DFT results

dangling bond on Ge bonded to three Ge atoms near the interface of nitrogen-incorporated GeO2 on Ge(001), 0.9 Å into the Ge from interface 2, total charge 0, reaction: Ge• + H2 → Ge-H + H
functional: HISS
remark: one path at one site in one model; the released atom ends up bonded, not free; not checked against measurements
EIS − E(DB⁰) − E(H2, gas): 0.04 eV
transition-state energy, ETS, with the bare neutral dangling bond and H2 in the gas phase as the energy zero: 1.62 eV
final-state energy on the reaction path, measured from the unreacted neutral dangling bond and isolated H2: 0.85 eV
reaction energy referenced to isolated reactants, with the products fully separated: 1.53 eV

H2S on the bare (111) surface of bixbyite Y2O3, coverage 0.52 per nm², intact
functional: RPA@PBEsol//r²SCAN+rVV10
remark: not checked against measurements; at best metastable, as a reacted form is lower in r2SCAN+rVV10
adsorption energy, defined as E(adsorbate/surface) − E(surface) − E(free adsorbate): -0.28 eV